Computed values

Task: estimate the r2SCAN+rVV10 result for the reaction O-H* + Ru(PhEt)(Et-chd) → O-Ru(PhEt)(Et-chd·H)* (Ru(PhEt)(Et-chd) = (1-ethyl-1,4-cyclohexadiene)(ethylbenzene)ruthenium) on methylated amorphous SiO2 (a model of SiOCH), with 2.8 Si-CH3 and 1.4 OH per nm² (1.45 nm² cell) (remark: not checked against measurements; one patch of a glass that a learned potential made; the slab may have a lower form).
Answer: ΔEr for forming the adsorbed products from the non-interacting reactants -0.64 eV

Task: estimate the r2SCAN+rVV10//rev-vdW-DF2 result for SiHBr3_ads → SiBr3_ads + H_ads on silicon-terminated Mo3Si(110) (remark: not checked against measurements).
Answer: reaction energy for separately adsorbed reactants and products -1.09 eV

Q: What does rev-vdW-DF2//r2SCAN+rVV10 give for the reaction RuCpEt(CO)2 → Ru(C5H5)Et(CO)* + CO* (RuCpEt(CO)2 = dicarbonyl(cyclopentadienyl)(ethyl)ruthenium) at a full inhibitor layer of acetylacetone (enol) (bound by Hacac → C5H7O2* + ½ H2; 2.5 per nm²) on clean (0001) facet of Ru (lateral cell area: 1.57 nm²) (remark: not checked against measurements; the inhibitors move aside, over an unknown barrier)?
A: The ΔEr for forming the adsorbed products from the non-interacting reactants is 0.09 eV.

Task: estimate the rev-vdW-DF2 result for the reaction Ni(Me-amd)* → Ni* + Me-amd* on Si-terminated NiSi2(111) (Me-amd: N,N'-dimethylacetamidinate) (remark: this method puts whole depositions too far uphill).
Answer: reaction energy for separately adsorbed reactants and products 0.41 eV

Q: What does r2SCAN+rVV10 give for the reaction Et2S → C2H5S* + C2H5* (Et2S = diethyl sulfide) on bare W(110) (1.13 nm² cell) (remark: not checked against measurements)?
A: The ΔEr for forming the adsorbed products from the non-interacting reactants is -3.75 eV.

Q: What does rev-vdW-DF2 give for the dissociation of adsorbed SiF into adsorbed F and Si on Si-terminated tetragonal MoSi2(112) (remark: not checked against measurements; the surface itself rearranges)?
A: The reaction energy for separately adsorbed reactants and products is -0.63 eV.

Q: What does ωB97M-V//r2SCAN+rVV10 give for the reaction O-H* + O-ZnEt* → (O)2Zn* + C2H6 (later ligand exchange; following O-H* + ZnEt2 → O-ZnEt* + C2H6; the grafted Zn is bonded to one O and one OH of the surface) on hydroxylated bixbyite In2O3(111), with 3.4 bridging OH per nm² (1.78 nm² cell) (remark: not checked against measurements)?
A: The ΔE_rxn (separated products, best site found) is 1.34 eV.

Task: estimate the optB88-vdW//rev-vdW-DF2 result for the bond scission of adsorbed MoCl2 that gives MoCl* and Cl* on molybdenum (321) (remark: this method puts whole depositions too far uphill).
Answer: reaction energy for separately adsorbed reactants and products -0.35 eV

Q: What does r2SCAN+rVV10//rev-vdW-DF2 give for the SiBr* → Br* + Si* step on silicon-terminated NbSi2(10-12) (remark: not checked against measurements)?
A: The reaction energy for separately adsorbed reactants and products is -0.18 eV.

Q: What does r2SCAN+rVV10//rev-vdW-DF2 give for Ta(NH2)Br3* + H* → Ta(NH2)Br2* + HBr* on the N-terminated ε-TaN(10-11) surface (remark: this method puts whole depositions too far uphill)?
A: The reaction energy for separately adsorbed reactants and products is 2.24 eV.

Task: estimate the r2SCAN+rVV10 result for the reaction [C4H9S]* + AlMe2(OiPr) → Me* + [C4H9S]AlMe(OiPr) (AlMe2(OiPr) = isopropoxodimethylaluminium) at a full inhibitor layer of butanethiol (bound by BuSH → C4H9S* + ½ H2; 6.1 per nm²), less one molecule per cell, on clean (111) facet of Cu (lateral cell area: 1.48 nm²) (remark: not checked against measurements).
Answer: ΔEr for forming the adsorbed products from the non-interacting reactants 0.05 eV

Task: estimate the RPBE//rev-vdW-DF2 result for the bond scission of adsorbed CCH2CHC that gives CCHCHC* and H* on iridium (111) (remark: not checked against measurements).
Answer: reaction energy for separately adsorbed reactants and products -0.02 eV